Computed values

* Ti6Bi2P (P-62m), (10-10) surface, 18.8 Å film: HSEsol+SOC theoretical band gap 0.00 eV
* AgMg3Sr4, (110) surface slab, slab thickness of about 11 Å, indexed in the ordered cell, Sr atoms nearest the surface replaced with Ba: HSE06 hybrid DFT theoretical band gap 0.00 eV